First-principles data

compound, system, functional, remark, result
gaseous Rh(acac)3, name: tris(acetylacetonato)rhodium, G0W0@ωB97X-D3(BJ)//ωB97X-D3(BJ), not checked against measurements, "ionization energy of occupied level 13, counted from the highest, degenerate levels grouped 13.9 eV; ionization energy of occupied level 14, counted from the highest, degenerate levels grouped 14.0 eV; ionization energy of occupied level 15, counted from the highest, degenerate levels grouped 14.3 eV; ionization energy of occupied level 16, counted from the highest, degenerate levels grouped 14.7 eV; ionization energy of occupied level 17, counted from the highest, degenerate levels grouped 15.0 eV; ionization energy of occupied level 18, counted from the highest, degenerate levels grouped 15.9 eV"
gaseous Si(NEt2)(OMe)2, name: (diethylamido)dimethoxosilicon, G0W0@ωB97X-D3(BJ)//ωB97X-D3(BJ), not checked against measurements, "ionization energy of occupied level 13, counted from the highest, degenerate levels grouped 13.5 eV; ionization energy of occupied level 14, counted from the highest, degenerate levels grouped 14.0 eV; ionization energy of occupied level 15, counted from the highest, degenerate levels grouped 14.6 eV; ionization energy of occupied level 16, counted from the highest, degenerate levels grouped 15.3 eV; ionization energy of occupied level 17, counted from the highest, degenerate levels grouped 15.8 eV; ionization energy of occupied level 18, counted from the highest, degenerate levels grouped 16.1 eV"
gaseous GeMeI2, name: diiodo(methyl)germanium, G0W0@ωB97X-D3(BJ)//ωB97X-D3(BJ), not checked against measurements, "ionization energy of occupied level 13, counted from the highest, degenerate levels grouped 16.5 eV; ionization energy of occupied level 14, counted from the highest, degenerate levels grouped 20.9 eV; ionization energy of occupied level 15, counted from the highest, degenerate levels grouped 21.7 eV; ionization energy of occupied level 16, counted from the highest, degenerate levels grouped 23.0 eV"
gaseous Rh(EtCp)(CO), name: carbonyl(ethylcyclopentadienyl)rhodium, G0W0@ωB97X-D3(BJ)//ωB97X-D3(BJ), not checked against measurements; a ground state's spin is unsure, "ionization energy of occupied level 13, counted from the highest, degenerate levels grouped 15.2 eV; ionization energy of occupied level 14, counted from the highest, degenerate levels grouped 15.6 eV; ionization energy of occupied level 15, counted from the highest, degenerate levels grouped 17.0 eV; ionization energy of occupied level 16, counted from the highest, degenerate levels grouped 17.8 eV; ionization energy of occupied level 17, counted from the highest, degenerate levels grouped 18.1 eV; ionization energy of occupied level 18, counted from the highest, degenerate levels grouped 18.2 eV"
gaseous Zr(NMe2), name: (dimethylamido)zirconium, G0W0@ωB97X-D3(BJ)//ωB97X-D3(BJ), not checked against measurements; a ground state's spin is unsure, "ionization energy of occupied level 13, counted from the highest, degenerate levels grouped 27.5 eV; ionization energy of occupied level 14, counted from the highest, degenerate levels grouped 36.2 eV; ionization energy of occupied level 15, counted from the highest, degenerate levels grouped 37.2 eV"
gaseous MnCp(CO)2(NCMe), name: (acetonitrile)dicarbonyl(cyclopentadienyl)manganese, G0W0@ωB97X-D3(BJ)//ωB97X-D3(BJ), not checked against measurements, "ionization energy of occupied level 13, counted from the highest, degenerate levels grouped 14.6 eV; ionization energy of occupied level 14, counted from the highest, degenerate levels grouped 15.7 eV; ionization energy of occupied level 15, counted from the highest, degenerate levels grouped 16.5 eV; ionization energy of occupied level 16, counted from the highest, degenerate levels grouped 17.3 eV; ionization energy of occupied level 17, counted from the highest, degenerate levels grouped 17.4 eV; ionization energy of occupied level 18, counted from the highest, degenerate levels grouped 17.7 eV"
gaseous SiH3(CH2Ph), name: (benzyl)silane, G0W0@ωB97X-D3(BJ)//ωB97X-D3(BJ), -, "ionization energy of occupied level 13, counted from the highest, degenerate levels grouped 19.2 eV; ionization energy of occupied level 14, counted from the highest, degenerate levels grouped 19.7 eV"
gaseous AuBr2, name: gold dibromide, G0W0@ωB97X-D3(BJ)//ωB97X-D3(BJ), not checked against measurements, "ionization energy of occupied level 13, counted from the highest, degenerate levels grouped 14.1 eV; ionization energy of occupied level 14, counted from the highest, degenerate levels grouped 15.0 eV; ionization energy of occupied level 15, counted from the highest, degenerate levels grouped 24.2 eV; ionization energy of occupied level 16, counted from the highest, degenerate levels grouped 24.7 eV"
gaseous NbF5(py), name: pentafluoro(pyridine)niobium, G0W0@ωB97X-D3(BJ)//ωB97X-D3(BJ), not checked against measurements, "ionization energy of occupied level 13, counted from the highest, degenerate levels grouped 16.3 eV; ionization energy of occupied level 14, counted from the highest, degenerate levels grouped 17.0 eV; ionization energy of occupied level 15, counted from the highest, degenerate levels grouped 17.1 eV; ionization energy of occupied level 16, counted from the highest, degenerate levels grouped 17.4 eV; ionization energy of occupied level 17, counted from the highest, degenerate levels grouped 19.0 eV; ionization energy of occupied level 18, counted from the highest, degenerate levels grouped 21.7 eV"
gaseous BH2(OtBu), name: (tert-butoxy)borane, G0W0@ωB97X-D3(BJ)//ωB97X-D3(BJ), -, "ionization energy of occupied level 13, counted from the highest, degenerate levels grouped 19.8 eV"
gaseous Mo(OAc)3, name: tris(acetato)molybdenum, G0W0@ωB97X-D3(BJ)//ωB97X-D3(BJ), not checked against measurements, "ionization energy of occupied level 13, counted from the highest, degenerate levels grouped 16.4 eV; ionization energy of occupied level 14, counted from the highest, degenerate levels grouped 16.4 eV; ionization energy of occupied level 15, counted from the highest, degenerate levels grouped 16.8 eV; ionization energy of occupied level 16, counted from the highest, degenerate levels grouped 18.5 eV; ionization energy of occupied level 17, counted from the highest, degenerate levels grouped 24.4 eV; ionization energy of occupied level 18, counted from the highest, degenerate levels grouped 30.3 eV"
gaseous MoFCl, name: chlorofluoromolybdenum, G0W0@ωB97X-D3(BJ)//ωB97X-D3(BJ), not checked against measurements, "ionization energy of occupied level 13, counted from the highest, degenerate levels grouped 35.2 eV"